Calculated properties

Q: What does r2SCAN + transition-state theory give for V_OH defect (one H inside an O vacancy) in a-In-Ga-Zn-O with In:Ga:Zn = 4:1:1 (site-averaged) (remark: a learned potential made the glass; not checked against measurements; in r2SCAN it would probably ionise first at some sites)?
A: The order of magnitude (log10) of the per-second rate of the lowest-barrier hop from H on metal to hydroxyl at 100 °C, charge +1 is -1.1.